DFT results

FeMnNi3 in Imm2 by PET-OMat-S (machine-learned potential) => B0 143 GPa
In3AlP2As2 in P3m1 by DFT (PBEsol) => B0 65 GPa
Sc3Cu4 in I4/mmm by DFT (PBEsol) => B0 92 GPa
InGa6P5As2 in R3m by MACE-MPA-0 (machine-learned potential) => B0 73 GPa
NaMg5 in P6/mmm by DFT (r2SCAN) => B0 27 GPa
Nb2PdS4 in C2/m by DFT (PBEsol) => B0 109 GPa
Ce2FeNiN in P4/mmm by MACE-MPA-0 (machine-learned potential) => B0 83 GPa
Cd3Ag2Zn in Cmmm by MACE-MPA-0 (machine-learned potential) => B0 58 GPa
LiTiRhPb in F-43m, on the lattice of LiZrRhPb by rVV10 => B0 75 GPa
SnSi4 in I41/amd, on the lattice of GeSi4 by PET-MAD-S 1.6 (machine-learned potential) => B0 116 GPa
CaCd2S3 in C2/m, on the lattice of CaMg2S3 by hybrid DFT (HSE06) => B0 107 GPa
Ir2Sn in Pnma by DFT (PBEsol) => B0 242 GPa
carbon dioxide in Pa-3 by PET-OMat-S+D3(BJ) (machine-learned potential) => B0 7 GPa [experiment: bulk modulus 6.1 GPa (I)]
Ti6Cd2C in Fm-3m by MACE-MPA-0 (machine-learned potential) => B0 114 GPa
LiMnAu2 in Fm-3m by SevenNet-l3i5 (machine-learned potential) => B0 115 GPa
hexabromodisilane in R-3, on the lattice of SiI3 by vdW-DF2 => B0 1 GPa
SrSnZr2O6 in R3 by DFT (r2SCAN) => B0 76 GPa
SrMoWS6 in C2/c by PET-OMAD-S (machine-learned potential) => B0 53 GPa
Rb2KNbO4 in I-42m by DFT (PBEsol) => B0 32 GPa
C4Cl3CoO4Pb in R3 by LDA+U => B0 16 GPa
MnPtO4 in C2/m by rev-vdW-DF2 => B0 70 GPa
Hf2ZrTiSi4 in Pm by SevenNet-0 (machine-learned potential) => B0 147 GPa
Fe7Ga in I4/mmm by DFT (PBEsol) => B0 153 GPa
PuGe3 in Pm-3m by DFT (LDA) (remark: not the ground state) => B0 99 GPa
SnGe5SeTe5 in Cm by PET-OMat-S (machine-learned potential) => B0 30 GPa
Co7Al in Fm-3m by DFT (PBEsol) => B0 221 GPa
Y2PdZn in P4/mmm by hybrid DFT (HSE06) => B0 75 GPa
Ti2CoCu in I4/mmm by PET-OMat-S (machine-learned potential) => B0 129 GPa
Be2Sn2P3Bi in C2 by DFT (PBEsol) => B0 68 GPa
WPt7 in I4/mmm by MACE-MPA-0 (machine-learned potential) => B0 269 GPa
W4NiGaS8 in F-43m by GFN1-xTB (tight binding) => B0 115 GPa
Zr3NbGa2C2 in P-3m1, P-3m1 order with 17% unlike pairs by MACE-MPA-0 (machine-learned potential) => B0 126 GPa